Calculated properties

At the rev-vdW-DF2 on r²SCAN+rVV10 geometries level, the reaction La-O + H2O → La-OH + H-O of one molecule with one La-O bond in La₂Si₂O₇ in non-crystalline form (for one 2.51 Å bond chosen as representative, with 7 O around the La under attack and 1 Si plus 2 La around the leaving O, at 97° and 136° to the bond) (remark: barely checked against measurements; a learned potential made the glass; other bonds change too; probably about 0.2 eV too low, to judge by coupled cluster on molecules; the search is unsure in glasses with a metal) shows a transition state energy ETS (referenced to the free gas and pristine glass) of 0.43 eV and an activation energy relative to the molecule's lowest-energy state next to the bond of 0.60 eV.
At the transition-state theory on HSE06-D3(BJ)//r²SCAN+rVV10 level, MoCl5 adsorbed on a full inhibitor layer of (dimethylamino)trimethylsilane (bound by SiMe3(NMe2) + H* → SiC3H9* + C2H7N; 2.0 per nm²), less one molecule per cell, on (0001) surface of β-Si₃N₄ with 6.0 OH and 6.0 NH groups per square nanometre (at a gas pressure of 10 Pa, in a 1.50 nm² simulation cell) (remark: not checked against measurements; the slab has a lower form; with estimated vibrations) shows a log10 of the equilibrium site occupancy (fraction of sites) by the intact molecule at 400 °C, neglecting reactions of -2.5.
At the DD-PBE0 + transition-state theory with r²SCAN prefactors level, one hydrogen atom at an oxygen vacancy site in a-InGaZnO₄ (cooling rate of 3 K/ps) (averaged over sites) (remark: a learned potential made the glass; not checked against measurements; in r2SCAN it would probably ionise first at some sites) shows an order of magnitude (log10) of the per-second rate of the lowest-barrier H hop among the metals at 100 °C, charge state +1 of -10.0, an order of magnitude (log10) of the per-second rate of the lowest-barrier H hop among the metals at 250 °C, charge state +1 of -3.2 and an order of magnitude (log10) of the per-second rate of the lowest-barrier H hop among the metals at 400 °C, charge state +1 of 0.5.
According to LAK on r²SCAN geometries, an O atom (bonded to 2 In, 1 Ga and 1 Zn; 3.18 Å from the defect) at an O vacancy holding one H (charge +1; as H on metal; the missing O was bonded to 2 In and 1 Ga; nearest metals In at 2.0 Å, In at 2.4 Å, Ga at 2.4 Å, Ga at 3.2 Å and Zn at 3.5 Å) in amorphous oxide with a metal composition of In:Ga:Zn = 3:1:2 (remark: such values missed their lab check; a learned potential made the glass) has a ¹⁷O quadrupole coupling constant (C_Q) of 3.21 MHz.
According to HSE06 on r²SCAN+rVV10 geometries, Hf₀.₅Zr₀.₅O₂ in the polar orthorhombic Pca2_1 structure with Ca replacing 3.12% of the cations and O vacancies on 1.56% (compensating) and 1.56% (uncompensated) of the O sites (zero stress, one Zr₁₆Hf₁₅CaO₆₂ SQS supercell, best unconstrained minimum-energy path found for switching 32 f.u.) (remark: the saddle is unconfirmed) has a computed band gap (at the transition state) of 2.34 eV.
According to transition-state theory on optB88-vdW//r²SCAN+rVV10, the reaction MoOF3* + H2 → MoHOF2* + HF on CH3-terminated a-SiO₂ (a proxy for SiOCH, with Si-CH₃ and OH coverages of 2.8 and 1.4 nm⁻², respectively) holding the species formed in O-H* + MoOF₄ → O-MoOF₃* + HF (at a gas pressure of 10 Pa, in a 1.45 nm² simulation cell) (remark: not checked against measurements; one patch of a glass that a learned potential made; the reference surface relaxed to a lower form; the slab may have a lower form) has a log₁₀ of the net reaction rate per surface site (s⁻¹) at 150 °C, side reactions ignored of -15.5, a log₁₀ of the net reaction rate per surface site (s⁻¹) at 250 °C, side reactions ignored of -12.1, a log₁₀ of the net reaction rate per surface site (s⁻¹) at 350 °C, side reactions ignored of -9.8 and a log₁₀ of the net reaction rate per surface site (s⁻¹) at 450 °C, side reactions ignored of -8.1.
According to transition-state theory on rev-vdW-DF2//r²SCAN+rVV10, ethanol adsorbed on bare Ru(0001) slab (1.01 nm² supercell) (remark: this method missed its lab check on desorption) has an Arrhenius E_des for intact molecular desorption at 250 °C of 0.74 eV, a common logarithm of k_des in s⁻¹ for the molecularly adsorbed species leaving intact at 150 °C of 7.6, a common logarithm of k_des in s⁻¹ for the molecularly adsorbed species leaving intact at 250 °C of 9.3, a common logarithm of k_des in s⁻¹ for the molecularly adsorbed species leaving intact at 350 °C of 10.5 and a common logarithm of k_des in s⁻¹ for the molecularly adsorbed species leaving intact at 450 °C of 11.2.
At the PBEsol on HSE06 geometries level, Ag_Si in silicon (Si) (charge 0, spin 1/2, about Cs symmetry, nucleus: Si with 3 Si at 2.32 to 2.34 Å and 1 Ag at 2.45 Å, 4.0 Å from the atom with the most spin) (remark: not the lowest state that a search found; not HSE06's ground state; may be spin-contaminated; sensitive to the k-mesh) shows a Voronoi spin population of the atom of 0.153 electrons.
At the transition-state theory on optB88-vdW//r²SCAN+rVV10 (no better than guessing on published processes) level, the initial uptake of MoCl5 after the inhibitor pyridine (100 Pa; a full layer wherever it stays) on bare Mo(110) vs. a-TiO₂ (4.1 OH/nm²) (precursor gas at 10 Pa) (remark: r2SCAN+rVV10 missed its lab check on sticking probabilities; first steps on ideal surfaces, not a film's selectivity; one patch of a glass that a learned potential made; this approach missed its lab check on selectivity; uptake on Mo(110) may be too high) shows a log10 of the uptake rate ratio of Mo(110) to TiO₂ at 250 °C of 0.0.
According to r²SCAN-D4//PBE0-D3(BJ), the gas-phase reaction Y(nPr)3 → YH(nPr)2 + propene (remark: not checked against measurements; the saddle lies below the separated products) has an enthalpy of activation at 298 K (one step) of 59.9 kJ/mol.
At the rev-vdW-DF2 level, solid Mo(C6H6)(CO)3 (molecular crystal, space group P21/m, 2 formula units per primitive cell) shows a volumetric mass density of 1.958 g/cc, a lattice repeat distance along the unique axis of 10.974 Å and a lowest optic mode frequency at the Brillouin-zone centre of 26 cm⁻¹.
At the ωB97M-V//ωB97X-D3(BJ) level, electron-impact ion-pair formation from gas-phase YOF giving YF⁺ and O⁻ (remark: not checked against measurements) shows a thermodynamic threshold energy at 0 K of 11.24 eV.
According to r²SCAN+rVV10, the reaction [C4H9S]* + MoCl5 → Cl* + [C4H9S]MoCl4 at a full inhibitor layer of butanethiol (bound by BuSH + OH* → C4H9S* + H2O; 5.6 per nm²) on Cu₂O(100) with bridging OH at an areal density of 5.6/nm², standing in for copper's native oxide (1.43 nm² supercell) (remark: not checked against measurements; a higher saddle may lie on the way; a surface atom is drawn up, over an unknown barrier; from a constrained structure, not a true saddle; includes a rearrangement of the surface; the top may be a constrained point on the way into the layer) has a ΔETS (vs. separated reactants) of 1.43 eV.
According to r²SCAN with spin–orbit coupling, Pd5InAs [P4/mmm] (r2SCAN structure) has a ρ₀λ product along a (constant mean free path approximation) of 38.3 ×10⁻¹⁶ Ω m², a product of bulk resistivity and electron mean free path for current along c, with constant mean free path of 25.3 ×10⁻¹⁶ Ω m² and a ρλ (constant λ, from direction-averaged σ) of 32.7 ×10⁻¹⁶ Ω m².
According to r²SCAN+rVV10//rev-vdW-DF2, the reaction 2 AlH3(N(CH3)3)(g) + Rh(CH2CHCH2)(CO)2(g) → RhAl(s) + AlH2(CH2CHCH2)(g) + 2 N(CH3)3(g) + 2 CO(g) + 2 H2(g) (remark: this method missed its lab check, putting depositions too far uphill) has a reaction energy (electronic) of -0.21 eV, a ΔG at 200 °C with each gas at 1 bar of -2.94 eV, a ΔG at 300 °C with each gas at 1 bar of -3.45 eV and a ΔG at 400 °C with each gas at 1 bar of -3.97 eV.
According to r²SCAN+rVV10, a surface Ge atom (bonded to 3 Si, and to Al of the adsorbate; 0.3 Å below the adsorbate-free surface's top heavy atom) beside reacted AlEt3 (split into C4H10Al (on Ge) and C2H5 (on Si)) on bare Si0.5Ge0.5(100), with buckled dimers (p(2×2)) (coverage 0.82 per nm²) (remark: one random arrangement of the alloy; other products may be lower) has a smallest bond length d(Ge–Si) of 2.42 Å, a longest Ge–Si bond of 2.45 Å and a length of the Ge-Al bond to the adsorbed species of 2.45 Å.
According to r²SCAN, a Zn atom (bonded to 5 O; 2.98 Å from the defect) at interstitial H (charge -1; as H on metal; nearest metals In at 1.9 Å, Zn at 1.9 Å, Zn at 3.0 Å, In at 3.1 Å and In at 3.3 Å) in amorphous oxide with a metal composition of In:Ga:Zn = 5:1:6 (remark: such values missed their lab check; a learned potential made the glass; usually not the lowest form at this charge; the sign means little, as η is near 1) has a ⁶⁷Zn C_Q of -19.4 MHz and an electric field gradient asymmetry parameter of 0.90.
At the PBEsol level, rock salt Al0.67Sc0.33N with Ca on 2.08% of the cation sites and O on 2.08% of the anion sites (stress-free, one quasi-random Al31Sc16CaN47O cell) (remark: the same calculation in HSE06 missed its lab check) shows a computed band gap (counting any defect levels) of 1.29 eV.
At the r²SCAN level, an O atom (bonded to 2 In and 1 Ga; 3.13 Å from the defect) at an O vacancy holding one H (charge +1; as H on metal; the missing O was bonded to 3 In and 1 Ga; nearest metals Ga at 1.8 Å, In at 2.3 Å, In at 2.4 Å, Ga at 3.2 Å and In at 3.3 Å) in amorphous oxide of In and Ga in the atomic ratio 1:1 (remark: not checked against measurements; a learned potential made the glass; without the cell's charged background, about 0.2 eV higher per unit of positive charge; with the core hole its sign may differ) shows an O 1s binding energy shift without final-state effects, relative to the O average in the defect-free film of 0.32 eV and a change in the atom's initial-state O 1s binding energy on introducing the defect of -0.06 eV.
According to ωB97M-V//ωB97X-D3(BJ), the gas-phase EI fragmentation Mo(O)HCl + e⁻ → [MoHCl]⁺ (rearrangement ion) + O + 2e⁻ (remark: not checked against measurements) has a thermodynamic threshold energy at 0 K of 14.57 eV.
According to B2GP-PLYP-D3(BJ)//ωB97X-D3(BJ), gaseous RuCl(CO)⁻ (triplet, anion of: carbonylchlororuthenium) (remark: the singlet is spin-contaminated, so the true gap is probably about twice this) has a singlet–triplet electronic energy gap (ES − ET) of 0.31 eV.
According to HSE06 on r²SCAN geometries, an In atom (bonded to 6 O; 2.57 Å from the defect) at interstitial H (charge +1; as a hydroxyl; nearest metals Zn at 2.5 Å, Ga at 2.5 Å, In at 2.6 Å, Ga at 2.7 Å and In at 2.8 Å) in amorphous oxide with a metal composition of In:Ga:Zn = 2:1:1 (remark: such values missed their lab check, which had only other elements; a learned potential made the glass) has a ¹¹⁵In quadrupole coupling C_Q (eQV_zz/h) of -59 MHz.
At the ωB97X-D3(BJ) level, gaseous SnH2Cl2⁺ (doublet, cation of: dichlorodihydridotin) shows a zero point energy (ZPE) of 0.443 eV, a smallest harmonic wavenumber of 206 cm⁻¹ and a highest normal-mode frequency (harmonic) of 2126 cm⁻¹.
According to HSE06, polar orthorhombic Hf₀.₅Zr₀.₅O₂ (space group 29) with cation-site Mn at 9.38% and compensating O vacancies on 4.69% of the O sublattice (at zero stress, single quasirandom Zr₁₅Hf₁₄Mn₃O₆₁ supercell without domain walls, tensor axes: 1 long axis, 3 along P (P = 0 in fluorite)) (remark: not checked against measurements) has a piezoelectric coefficient e33 of -0.79 C m⁻², a piezoelectric coefficient e31 of -0.26 C m⁻², a piezoelectric coefficient e32 of -1.09 C m⁻², a piezoelectric coefficient e15 of 0.12 C m⁻² and a piezoelectric coefficient e24 of 0.74 C m⁻².
At the r²SCAN+rVV10 level, the reaction HfCp2Me2 → Hf(C5H5)2Me* + Me* (HfCp2Me2 = bis(cyclopentadienyl)dimethylhafnium) at a full inhibitor layer of acetic acid (bound by AcOH → C2H3O2* + ½ H2; 7.4 per nm²) on bare W(110) slab (1.48 nm² supercell) (remark: not checked against measurements; from a constrained structure, not a true saddle) shows a ΔETS (vs. separated reactants) of 6.95 eV, a ΔE‡ (from the adsorbed state) of 7.45 eV and a shift of the transition-state energy by the inhibitor, inhibited less uninhibited surface, each at its best site of 9.35 eV.
At the transition-state theory on ωB97M-V//PBE0-D3(BJ) level, the gas-phase reaction SiH2Br2 + HF → SiHFBr2 + H2 (remark: not checked against measurements; the barrier from the reactants' complex may be much higher) shows a log10 of the pseudo-first-order rate coefficient (s⁻¹) at 200 °C under 100 Pa of the co-reactant of -10.7, a log10 of the pseudo-first-order rate coefficient (s⁻¹) at 300 °C under 100 Pa of the co-reactant of -8.3 and a log10 of the pseudo-first-order rate coefficient (s⁻¹) at 400 °C under 100 Pa of the co-reactant of -6.5.
At the PBEsol on rescaled r²SCAN geometries (VASP) level, lead occupying the silicon site at a triple Shockley fault with (5,3) stacking on the (0001) plane of silicon carbide (SiC) [P6₃mc] (polytype 4H, Zhdanov numbers along the outward normal of the Si face, net charge 0) (remark: not checked against measurements) shows a ΔE_seg = E(site nearest fault plane) − E(bulk hexagonal site) of 0.044 eV and a segregation energy E_seg for the most favorable site near the fault (referenced to the hexagonal site in the bulk, negative values indicate attraction) of -0.008 eV.
At the r²SCAN+rVV10 level, CF₄ adsorbed on the hydroxylated (101̄0) surface of wurtzite ZnO carrying 3.0 terminal OH, 3.0 bridging OH and 3.0 H₂O per nm² (intact molecule, surface coverage 0.75 nm^-2) shows a shortest non-bonded adsorbate F to surface Zn distance of 3.23 Å and a largest change in d(C–F) from the free to the adsorbed molecule of 0.007 Å.
At the ωB97X-D3(BJ) level, the oxidative addition step Rh(acac)(CO) (g) + NH₃ (g) → RhH(acac)(NH₂)(CO) (g) (acac: acetylacetonate) (remark: a species has a lower, rearranged form) shows a N···H separation in the product after cleavage of this bond of 2.70 Å, a Mayer bond order of the broken N-H bond in the product of 0.04, a r(Rh–N) for the bond formed in the product of 1.94 Å, a Mayer bond index for the Rh-N bond formed in the product of 1.07, a r(Rh–H) for the bond formed in the product of 1.50 Å and a Mayer bond index for the Rh-H bond formed in the product of 0.96.
At the scalar-relativistic MP2 level, a pair of neutral Li and Os atoms in vacuum (zero of energy at infinitely separated atoms, lowest electronic state obtained) (remark: not checked against measurements) shows an interaction energy at a separation of 0.4 Å of 707.9 eV, an interaction energy at a separation of 0.45 Å of 506.0 eV, an interaction energy at a separation of 0.5 Å of 368.4 eV and an interaction energy at a separation of 0.6 Å of 205.4 eV.
According to r²SCAN, BTO (BaTiO₃) [P4mm] (tetragonal perovskite structure, in shear on (010) along [100], other stresses relaxed) (remark: in r2SCAN the structure is unstable, or nearly so, even before it's strained) has an elastic strain energy per atom at a shear strain of 21% of 232.8 meV/atom and an elastic strain energy per atom at a shear strain of 22.8% of 275.6 meV/atom.
At the transition-state theory with Eckart tunneling on ωB97M-V//ωB97X-D3(BJ) level, the gas-phase silylation RhCl(PF3)2 + SiH2Cl2 → Rh(SiHCl2)(PF3)2 + HCl (remark: not checked against measurements; overstated, as the saddle lies below the reactants) shows a base-10 logarithm of the high-pressure-limit probability of reaction per collision at 100 °C of -5.2, a base-10 logarithm of the high-pressure-limit probability of reaction per collision at 200 °C of -5.3, a base-10 logarithm of the high-pressure-limit probability of reaction per collision at 300 °C of -5.3 and a base-10 logarithm of the high-pressure-limit probability of reaction per collision at 400 °C of -5.3.